First-principles data

compound	symmetry	case	theory	remark	formation enthalpy [eV atom⁻¹]
Ta2VCo6Ni3	R3m	-	r²SCAN	doubtful	-0.16
Zr2Ti2Te3Se5	-	two-dimensional crystal	PBE	-	-1.04